Calculated properties

Si3Ge (P-4m2) doped with carbon to 3.8×10²⁰ cm⁻³ (1.04% of the silicon sites), ordered alloy, periodic array of neutral dopants, site next to 4 Si, undoped r2SCAN lattice, site symmetry -42m, no SOC by DFT-r2SCAN (remark: the same calculation in HSE06 missed its lab check; another form is close in energy, and other methods may prefer it) → calculated change in the band gap on doping (between the host-like band edges) -0.019 eV
heavily doped CdTe (F-43m) with 6.25% substitution of Te by P ([P] = 9.0×10²⁰ cm⁻³), periodic dopant array, charge state q = 0, cell fixed to the undoped r2SCAN+rVV10 lattice, no SOC by TASK on r2SCAN geometries (remark: the same calculation in HSE06 missed its lab check) → calculated change in the band gap on doping (between the host-like band edges) -0.045 eV
InAs (F-43m) with Sc on 1.56% of the In sites (2.8×10²⁰ cm⁻³), periodic array of neutral dopants, at the undoped r2SCAN+rVV10 lattice, no spin-orbit coupling by LAK on r2SCAN geometries (remark: the same calculation in HSE06 missed its lab check) → calculated change in the band gap on doping (between the host-like band edges) 0.074 eV
heavily doped BP (F-43m) with 1.56% substitution of P by Ge ([Ge] = 6.7×10²⁰ cm⁻³), regularly spaced neutral dopants, constrained to the pristine r2SCAN cell, no SO coupling by LAK on r2SCAN geometries (remark: the same calculation in HSE06 missed its lab check) → calculated change in the band gap on doping (between the host-like band edges) -0.105 eV
InAlP2 (P-4m2) with 3.12% of the P sites occupied by Te (6.8×10²⁰ cm⁻³), ordered alloy, neutral dopants in a periodic supercell, undoped r2SCAN lattice parameters, without SOC by HSE06 on r2SCAN geometries (remark: this method missed its lab check) → calculated change in the band gap on doping (between the host-like band edges) -0.060 eV
HfS2 (P-3m1) with 11.1% of the Hf sites occupied by Re (1.7×10²¹ cm⁻³), layered crystal in bulk form, neutral dopant superlattice, r2SCAN+rVV10 cell parameters of the undoped host, SOC excluded by r2SCAN on r2SCAN+rVV10 geometries (remark: not checked against measurements; other states lie between the host-like edges) → calculated change in the band gap on doping (between the host-like band edges) -0.025 eV
cubic SrTiO3 (Pm-3m) with H/(H+O) = 1.23% (6.2×10²⁰ cm⁻³), regularly spaced neutral dopants, constrained to the pristine r2SCAN cell, no SO coupling by DFT-r2SCAN (remark: the same calculation in HSE06 missed its lab check) → calculated change in the band gap on doping (between the host-like band edges) 0.094 eV
GaP (F-43m) with Zn on 1.56% of the Ga sites (3.9×10²⁰ cm⁻³), periodic array of neutral dopants, at the undoped r2SCAN lattice, no spin-orbit coupling by TASK on r2SCAN geometries (remark: the same calculation in HSE06 missed its lab check) → calculated change in the band gap on doping (between the host-like band edges) -0.033 eV
Si3Ge (P-4m2) doped with nitrogen to 1.9×10²⁰ cm⁻³ (0.521% of the silicon sites), ordered alloy, periodic array of neutral dopants, site next to 4 Si, undoped r2SCAN lattice, site symmetry m, no SOC by TASK on r2SCAN geometries (remark: not checked against measurements; other states lie between the host-like edges) → calculated change in the band gap on doping (between the host-like band edges) 0.010 eV
heavily doped GaP (F-43m) with 3.12% substitution of Ga by Zn ([Zn] = 7.7×10²⁰ cm⁻³), regularly spaced neutral dopants, constrained to the pristine r2SCAN cell, no SO coupling by TASK on r2SCAN geometries (remark: the same calculation in HSE06 missed its lab check) → calculated change in the band gap on doping (between the host-like band edges) -0.035 eV
GaN (space group P6_3mc) doped with 6.1×10²⁰ cm⁻³ of F replacing 1.39% of the N atoms, neutral dopant superlattice, lattice fixed at the undoped r2SCAN value, Cs site, without SOC by TASK on r2SCAN geometries (remark: not checked against measurements; another form is close in energy, and other methods may prefer it; other states lie between the host-like edges) → calculated change in the band gap on doping (between the host-like band edges) 0.194 eV
cubic In2O3 (Ia-3) doped with 1.9×10²¹ cm⁻³ Se (4.17% of the O sites), regularly spaced neutral dopants, constrained to the pristine r2SCAN cell, no SO coupling by DFT-r2SCAN (remark: the same calculation in HSE06 missed its lab check; other states lie between the host-like edges) → calculated change in the band gap on doping (between the host-like band edges) 0.224 eV
InN (space group P6_3mc) doped with 4.5×10²⁰ cm⁻³ of Se replacing 1.39% of the N atoms, regularly spaced neutral dopants, constrained to the pristine r2SCAN cell, no SO coupling by LAK on r2SCAN geometries (remark: the same calculation in HSE06 missed its lab check) → calculated change in the band gap on doping (between the host-like band edges) 0.016 eV
heavily titanium-doped 3C-SiC (F-43m, doping concentration 3.0×10²¹ cm⁻³, 6.25% Si-site substitution), regularly spaced neutral dopants, constrained to the pristine r2SCAN cell, no SO coupling by HSE06 on r2SCAN geometries (remark: this method missed its lab check) → calculated change in the band gap on doping (between the host-like band edges) 0.221 eV
niobium-doped α-Ga2O3, R-3c, with Nb substituting for 1.56% of the Ga atoms (6.5×10²⁰ /cm³), regularly spaced neutral dopants, constrained to the pristine r2SCAN cell, no SO coupling by LAK on r2SCAN geometries (remark: the same calculation in HSE06 missed its lab check; dopant states pin the Fermi level, so the carrier count is an estimate) → calculated change in the band gap on doping (between the host-like band edges) 0.070 eV
heavily doped GaAs (F-43m) with 3.12% substitution of Ga by B ([B] = 6.9×10²⁰ cm⁻³), regularly spaced neutral dopants, constrained to the pristine r2SCAN cell, no SO coupling by HSE06 on r2SCAN geometries (remark: this method missed its lab check) → calculated change in the band gap on doping (between the host-like band edges) -0.107 eV